Simulation summary

According to MN12-SX, ZrRuAl$_{2}$ (F$\bar{4}$3m, cubic) has a calculated minimum direct energy gap of 0.679 eV.

According to MACE-MPA-0 (machine-learned potential), Sr2TaNbO7 (Cm) has a volume per atom of 18.5 Å^3/atom.

At the PET-OMat-S (machine-learned potential) level, NbCo$_{4}$Ag (F$\bar{4}$3m, cubic) shows a formation enthalpy of 0.02 eV atom⁻¹.

At the PBEsol level, CaMg$_{3}$C$_{4}$N$_{8}$ (R$\bar{3}$m, rhombohedral) shows a bulk elastic modulus of 94 GPa.

At the WC level, SrAuZn$_{2}$Ge (I4mm, tetragonal) (on the lattice of CaAuZn2Ge) shows a N(E) within ~0.2 eV of E$_{F}$ of 0.302 states/eV per atom.

At the HSE12s level, Fr$_{3}$ScF$_{6}$ (I4/m, tetragonal) (on the lattice of Fr3LuF6) shows a calculated band gap E$_{g}$ of 7.91 eV.

According to PET-MAD-S 1.6 (machine-learned potential), ordered Sc$_{3}$ZnAl$_{0.5}$In$_{1.5}$ (I4mm, tetragonal) has a Voigt–Reuss–Hill shear modulus of 30.54 GPa, a VRH Young's modulus of 79.75 GPa, a maximum phonon frequency at Γ (simulation cell) of 263.3 cm-1, an energy relative to the composition-weighted average of Sc$_{3}$ZnAl$_{2}$ and Sc$_{3}$ZnIn$_{2}$ in their P4/mmm forms of 5.362 meV per atom, a Poisson's ratio ν$_{H}$ in the Hill approximation of 0.306 and a polycrystalline longitudinal elastic wave velocity v$_{l}$ of 4.587 km s⁻¹.

According to HISS, MoZn$_{4}$ (Im$\bar{3}$m, cubic) has a N(E) within ~0.2 eV of E$_{F}$ of 0.256 states/eV per atom, a spin polarization near the Fermi level of -93.63 % and a maximum local spin moment of 2.791 μB.

At the PET-OMat-S (machine-learned potential) level, ordered Cd$_{0.4}$Hg$_{0.6}$S$_{0.6}$Se$_{0.4}$ (Imm2, orthorhombic) (+1.2% biaxial strain in the (001) plane) shows a lowest optical phonon frequency at Γ (imaginary shown as negative) of 23.12 cm-1.

At the PBEsol+U level, BeCd$_{3}$STe$_{3}$ (R3m, rhombohedral) shows a direction-averaged hole mass m$_{h}$ (harmonic mean) of 0.183 m₀.

At the SCAN+rVV10 level, VTiS$_{3}$Se (P3m1, trigonal) shows a volume per atom of 19.2 Å^3/atom.

According to PBEsol, Rb5AuI4 (I4/mmm) (on the lattice of Cs5AuI4) has a lowest optical phonon frequency at Γ (imaginary shown as negative) of 14.93 cm-1, an average high-frequency dielectric constant of 2.789, a direction-averaged n(0) of 1.670 and a birefringence Δn (n$_{e}$ − n$_{o}$) of -0.003.

At the PBEsol level, NaGeO$_{6}$I (P312, trigonal) (-3% biaxial strain in the (0001) plane) (remark: without LO-TO splitting) shows a top zone-centre optical mode of 714 cm-1.

According to r2SCAN+SOC, Nb$_{3}$Sc$_{2}$Zn (P4/mmm, tetragonal) (on the lattice of Zr3Sc2Zn) has a N(E) within ~0.2 eV of E$_{F}$ of 1.022 states/eV per atom.

According to r2SCAN+rVV10, SnMoS$_{3}$Te (P3m1, trigonal) (at 4 GPa) (remark: doubtful) has a N(E) within ~0.2 eV of E$_{F}$ of 0.368 states/eV per atom.

At the LDA level, VIr (Pm$\bar{3}$m, cubic) shows a net magnetic moment μ of 0.49 μ_B/atom.